Simulation summary

Within r2SCAN meta-GGA, a Ga atom (bonded to 5 O; to 4 O without the defect; 3.81 Å from the defect) at an O vacancy holding two H (charge 0; as two H on metals; the missing O was bonded to 3 Ga; nearest metals Ga at 1.7 Å, Ga at 2.1 Å, Ga at 2.9 Å, Ga at 3.2 Å and Ga at 3.5 Å) in Ga2O3 in the amorphous state (remark: such values missed their lab check; a learned potential made the glass) is found to have a gallium-71 quadrupolar coupling C_Q of -26.6 MHz and a ηQ of 0.43.

Within HSE06 hybrid DFT, Y replacing Sn in rutile SnO2 in P42/mnm (net spin 2 μB at charge +1 and 1 μB at charge 0) is found to have an ε(0/+) − Ev of 0.31 eV and a donor ionization energy (0/+) of 2.55 eV.